According to PBEsol, DyMn2GeSi (I4mm) has a density of states N(E) averaged over approximately EF ± 0.2 eV of 1.848 states/eV per atom, a degree of spin polarisation around EF of -74.42 % and a largest local magnetic moment (spin contribution) of 4.726 μ_B.